First-principles data

interstitial H near the interface of amorphous HfO2 on amorphous SiO2, 3.8 Å into the amorphous HfO2 from interface 1, bonded to 1 O at charge +1, bonded to 3 Hf at charge -1 by HSE06 (remark: one site in one model; a metastable level; this method missed its lab check; includes rebonding) => vertical level above valence band of amorphous HfO2 (charge 0 to -1) 4.97 eV, relaxation energy after the vertical transition (charge 0 to -1) 3.12 eV, vertical level above valence band of amorphous HfO2 (charge -1 to 0) 0.14 eV, relaxation energy after the vertical transition (charge -1 to 0) 1.71 eV, mass-weighted displacement ΔQ between the charge states (0/-1) 6.1 amu^½ Å
vacant O site near the boundary between non-crystalline HfO2 and non-crystalline Al2O3, 5.2 Å into the amorphous HfO2 from interface 2, at a site bonded to 4 Hf by HSE06 (remark: one site in one model; the glass itself may hold the carrier; this method missed its lab check; includes rebonding) => vertical level above valence band of amorphous HfO2 (charge -2 to -1) 4.35 eV, relaxation energy after the vertical transition (charge -2 to -1) 0.83 eV, mass-weighted displacement ΔQ between the charge states (-1/-2) 9.1 amu^½ Å